According to DFT-PBE, ordered Sr0.5Ca0.5SnO3 (space group Fm-3m) (remark: doubtful: the cell and its end members may not have kept one structure) has a mixing energy relative to CaSnO3 and SrSnO3 in the Pm-3m structure of 1.327 meV atom⁻¹.